First-principles data

Calculations on the surface reaction CHCCHCHCO_ads → CCHCHCO_ads + CH_ads over Mo(110) with rev-vdW-DF2 yield a d_TS(C–C) of the breaking bond of 2.11 angstrom, a magnitude of the TS imaginary frequency with the slab atoms held fixed of 349 cm⁻¹, a net charge on the adsorbate at the saddle point (Bader partitioning) of -2.57 e and a ZPE correction to E_a,fwd of -0.07 eV. With LDA on PBEsol geometries, we obtain for amorphous Ti54B36N10 (melt-quenched) (remark: some light atoms bonded to each other; a learned potential made the glass) a DOS(E_F) of 0.62 states/(eV atom).